Simulation summary

Formula, System, Theory, Remark, Shift of the top interface's electron barrier from the unmodified interface's [eV]
"MFM capacitor at V = 0 (film: Pca21 Hf₀.₅Zr₀.₅O₂ (001), both electrodes: Mo (110))", "8 cation planes, ordered alloy film, bcc Mo strained in-plane to the film, monodomain with abrupt interfaces, P from cubic fluorite, top electrode's first atomic layer swapped entirely for Ti, down-polarized (away from the top interface)", LDA on r²SCAN+rVV10 geometries, not checked against measurements, -0.42
short-circuited TiN(111)/Al₀.₆₇Sc₀.₃₃N(0001)/TiN(111) capacitor with a wurtzite film and Ti-terminated electrodes, "thickness 8 cation planes, minority-cation zigzag chains, B1 TiN at the film's in-plane lattice, abrupt single-domain model, top electrode's interfacial metal atoms all swapped for W, P pointing up, toward the top interface", RPBE on r²SCAN+rVV10 geometries, not checked against measurements; the electrode is strained by up to 5.6%; an electrode reconstructed, -0.33